First-principles data

| Crystal | Symmetry | Case | Method | Remark | CBM effective mass [m0] |
|---|---|---|---|---|---|
| In4GaAl2P7 | R3m | -3% uniaxial strain along [0001] | PBE | - | 0.16 |
| CdZnGe4O10 | Amm2 | -1.6% biaxial strain in the (001) plane | LDA | - | 0.22 |
| Ga5AlP6 | Pm | -3% biaxial strain in the (001) plane | PBEsol | doubtful | 0.35 |
| MgZn2Se3 | P3m1 | - | PBE | - | 0.12 |
| Pb3SnHf2O9 | P4/mmm | - | PBEsol | doubtful | 0.27 |
| GaAl6N7 | R3m | at 20 GPa | PBEsol | - | 0.38 |
| GeC | R-3m | at 6 GPa | GFN1-xTB (tight binding) | doubtful: it relaxed to a cell whose proportions differ from the given one's by over 8% | 0.35 |
| NaLiB2O4 | I-4 | - | PBE+D3(BJ) | doubtful: the cell isn't fully relaxed | 0.64 |
| Al5P4As | Imm2 | -1% uniaxial strain along [100] | WC | doubtful | 0.32 |
| orthorhombic FeS2 | - | +2% biaxial strain in the (001) plane | PBEsol | - | 1.48 |
| Li6NBr3 | I4/m | - | r2SCAN | - | 0.36 |
| LiPO3 | R3m | - | rVV10 | - | 0.65 |
| WMoTe4 | P-6m2 | - | rev-vdW-DF2 | - | 0.46 |
| PbMg4SeTe4 | R3m | - | r2SCAN | - | 0.74 |
| WO2F2 | Pmc21 | +2% biaxial strain in the (100) plane, other dimensions held | LDA | doubtful | 0.83 |
| YScAlN3 | Cm | +3% uniaxial strain along [010], other dimensions held | r2SCAN | doubtful | 0.34 |
| Mg4TeSe3 | R3m | - | r2SCAN | - | 0.21 |
| LaLuAl2O6 | I-42m | +3% biaxial strain in the (001) plane, other dimensions held | r2SCAN | - | 0.76 |
| Cs2PbSe3 | C2/m | - | PBEsol | doubtful | 0.34 |
| Sr2PbTiO6 | P4mm | -0.5% uniaxial strain along [100] | PBE | - | 0.31 |
| In8P3As5 | Amm2 | - | SCAN | doubtful: the gap is so narrow that the bands may be inverted | 0.02 |
| Mg2GeSnN4 | Pc | -1% biaxial strain in the (001) plane | PBEsol | - | 0.19 |
| Zr2S3Se | - | isolated sheet, +0.8% biaxial strain in its plane | PBEsol | doubtful | 1.35 |
| Zr2TiSiO8 | Cmmm | -1% uniaxial strain along [100] | r2SCAN | doubtful | 1.81 |
| InGaSe2 | P-6m2 | +0.8% biaxial strain in the (0001) plane | PBE+D3(BJ) | - | 0.07 |
| Zr3Ti2O10 | I4/mmm | at 3 GPa | PBE | doubtful | 2.18 |
| AlBN2 | Pmm2 | at 4.5 GPa | r2SCAN+rVV10 | - | 0.64 |
| GaScBN3 | P3m1 | - | r2SCAN | - | 0.95 |
| Mg3Al2N4 | C2/c | +2% biaxial strain in the (100) plane | PBE | - | 0.25 |
| Al3P2As | P3m1 | - | PBEsol | - | 0.32 |
| PbZnS2 | R-3m | -3% biaxial strain in the (0001) plane | AM05 | - | 0.18 |
| Cs2SrV4O12 | P4/mmm | +3% uniaxial strain along [001], other dimensions held | PBEsol | - | 2.25 |